Simulation summary

* amorphous sp²-bonded BN, reaction B-N + H2S → B-SH + H-N of one molecule with one B-N bond, at one 1.46 Å bond picked as typical, with the attacked B bonded to 3 N, and the leaving N to 3 B at angles of 121° and 129° to the bond, before the molecule comes: r2SCAN+rVV10 (remark: the glass is a bond-switching model) net charge on the attacked B by Bader partitioning 2.26 e, Bader effective charge of the departing N atom -2.27 e
* BPSG oxide with atomic ratios B/Si = 3/14 and P/Si = 2/14 (simulation cell Si28B6P4O75), reaction B-O + CH3OH → B-OCH3 + H-O of one molecule with one B-O bond, at one 1.38 Å bond picked for a low transition state, with the attacked B bonded to 3 O, and the leaving O to 1 B and 1 Si at an angle of 127° to the bond, in the product: r2SCAN+rVV10 (remark: the glass is a bond-switching model) net charge on the attacked B by Bader partitioning 2.42 e, Bader effective charge of the departing O atom -1.48 e, Bader charge of the oxygen from the molecule -1.40 e, net Bader charge on the transferring H 0.66 e
* BSG oxide with a 4:15 B-to-Si atomic ratio (simulation cell Si30B8O72), reaction B-O + HCl → B-Cl + H-O of one molecule with one B-O bond, at one 1.37 Å bond picked as typical, with the attacked B bonded to 3 O, and the leaving O to 1 B and 1 Si at an angle of 131° to the bond, in the product: r2SCAN+rVV10 (remark: the glass is a bond-switching model) net charge on the attacked B by Bader partitioning 2.32 e, Bader effective charge of the departing O atom -1.46 e, Bader charge of the chlorine from the molecule -0.72 e, net Bader charge on the transferring H 0.66 e